Calculated properties

We ran r²SCAN+rVV10 with independent particles and HSE06's gap, at 589 nm on rhombohedral AlCuF6 (No. 148) (gap: HSE06, wavelength: 589, thickness: 500) and found that its refractive index at 589 nm (for photon energies below the direct gap) is 1.72 and its birefringence at 589 nm (if below the direct band gap) is 0.027.